Computed values

the F-43m InP host with mercury incorporated at 1.56% of the indium lattice positions (3.1×10²⁰ cm⁻³) (regular array of uncharged dopant atoms, r2SCAN+rVV10-optimized cell of the undoped host, spin-orbit effects omitted) was studied in r2SCAN meta-GGA (remark: not checked against measurements), where its doping-induced valence band edge shift (aligned at the host cores) equals 0.079 eV, its unfolded weight at the valence band edge E_v equals 90 %, its proportion of the VBM wavefunction residing on Hg equals 3.4 %, its E_C(doped) − E_C(undoped) with the host cores aligned equals 0.018 eV, its Bloch spectral weight of the CB edge equals 100 % and its Hg contribution to the conduction band minimum equals 0.5 %.

A Ga atom (bonded to 4 O at 1.84 to 1.87 Å) in amorphous In-Ga mixed oxide with a molar In-to-Ga ratio of 1:1 (pristine, quenched model 7) was studied in r2SCAN meta-GGA (remark: such values missed their lab check; a learned potential made the glass; the sign means little, as η is near 1), where its quadrupole interaction constant C_Q of the ⁷¹Ga nucleus equals 7.8 MHz and its asymmetry parameter η of the electric field gradient tensor equals 0.93.

polar orthorhombic (Pca21) Hf0.25Zr0.75O2 with Ge on 3.12% of the cation sites (stress-free, one quasi-random Zr24Hf7GeO64 cell, uniform polarization reversal with oxygen crossing the cation planes, through Pbcm) was studied in DFT (PBEsol) (remark: the same calculation in r2SCAN+rVV10 missed its lab check; real films switch at far lower fields), where its E_c (intrinsic, max. path slope, forward) equals 14.8 MV/cm and its intrinsic coercive field for backward switching, from the steepest slope of the energy path equals 15.0 MV/cm.

Within RPBE on r2SCAN geometries, the recoil ejection of H from the surface of Ge(100)(2×1) with every dimer capped by OH on one atom and H on the other, the OH groups all on the same side of the row (T = 0 K, cell area A = 1.28 nm², outward recoil ⊥ surface, H bound to 1 surface Ge, height −0.66 Å relative to the topmost atom) (remark: the same calculation in r2SCAN missed its lab check on differences between elements' cohesive energies) is found to have an unrelaxed removal energy of neutral H (all atoms fixed) of 2.93 eV.